| Compound | Case | Theory | Remark | ⟨d<sub>NN</sub>⟩ around O [Å] | Shortest distance from O to an atom in its first coordination shell [Å] | Longest bond length around O [Å] | off-site displacement of the oxygen atom [Å] | Total magnetic moment per dopant [μ_B] | Average bond length of the replaced host atom before doping [Å] |
|---|---|---|---|---|---|---|---|---|---|
| heavily doped AlP (F-43m) with 1.56% substitution of P by O ([O] = 3.8×10²⁰ cm⁻³) | periodic impurity array (q = 0), undoped r2SCAN latt. params., site sym. 3m | r2SCAN | not checked against measurements | 2.225 | 1.908 | 3.177 | 0.66 | 1 | 2.372 |